Simulation summary

MoSi2-type Ti₂Pd by SCAN → density of states within about 0.4 eV of the Fermi level 0.676 states/eV per atom